DFT results

ZrSb (P213) by BLYP (remark: doubtful: it includes the strain energy of another functional's geometry) -> E<sub>f</sub> -0.44 eV per atom
HfTiSSe<sub>3</sub> (P3m1, No. 156), As<sub>Se</sub> center (site 3 of 3), 1/12 substitution by PET-OMAD-S (machine-learned potential) (remark: doubtful: it includes the strain energy of another functional's geometry) -> ΔE<sub>sub</sub> 1.61 eV
PtNiGeSi (Pmn2<sub>1</sub>, No. 31), (100) slab, film 7.0 angstroms in thickness by DFT (PBEsol) -> electron work function 4.86 eV
B1 SiC by DFT (PBE) -> E<sub>f</sub> 0.47 eV per atom; vs measured: SiC (phase not stated): formation enthalpy = -65.3 kJ/mol (298 K, marked uncertain)
NiAgCu<sub>2</sub> (I-4m2, No. 119), (100) slab, film 3.7 angstroms in thickness by DFT (r2SCAN) -> electron work function 4.55 eV
Ag<sub>3</sub>In<sub>2</sub>BiO<sub>6</sub> (C2/m, No. 12), (010) slab, film 5.1 angstroms in thickness by PBEsol0 -> calculated lowest direct bandgap 2.785 eV
Ti<sub>2</sub>AgCu (P4mm, No. 99), (110) slab, film 4.5 angstroms in thickness by r2SCAN+SOC -> electronic DOS in a window of about ±0.2 eV centered on the Fermi energy 1.107 states/eV per atom
ZrSnS<sub>4</sub> (P-3m1, No. 164), neutral S<sub>Sn</sub> center, vs. pure elements, 24 atoms/cell by PBE+D3(BJ) -> formation energy 2.82 eV